First-principles data

cubic Cu1 In1 Sb1 [F-43m] by DFT (LDA) (remark: doubtful) → electronic DOS in a window of about ±0.4 eV centered on the Fermi energy 0.491 states/eV per atom
orthorhombic Ga1 Mg3 [Pmmn], neutral Ga vacancy defect (Vac_Ga), 32-atom cell, Ga-rich growth conditions by hybrid DFT (HSE06) (remark: doubtful: it includes the strain energy of another functional's geometry) → formation enthalpy 1.19 eV